{"formula": "SrNi2GeP", "sg": "I4mm", "xc": "DFT (r2SCAN)", "PDOS(EF) of strontium 4d orbitals per eV per atom of Sr": 0.41, "PDOS(EF) of nickel 3d orbitals per eV per atom of Ni": 0.71, "PDOS(EF) of germanium 4s orbitals per eV per atom of Ge": 0.042, "PDOS(EF) of germanium 4p orbitals per eV per atom of Ge": 0.41, "PDOS(EF) of phosphorus 3p orbitals per eV per atom of P": 0.40}
{"formula": "Pd2AuBi2", "sg": "P4/mbm", "xc": "DFT (r2SCAN)", "PDOS(EF) of palladium 4d orbitals per eV per atom of Pd": 0.21, "PDOS(EF) of gold 5d orbitals per eV per atom of Au": 0.046, "PDOS(EF) of bismuth 6s orbitals per eV per atom of Bi": 0.043, "PDOS(EF) of bismuth 6p orbitals per eV per atom of Bi": 0.43}